Simulation summary

Q: What does DFT-r2SCAN give for a germanium dopant on an arsenic site in CsAsO<sub>2</sub> (Pbcm, #57)?
A: The acceptor emission bandwidth at RT is 0.69 eV.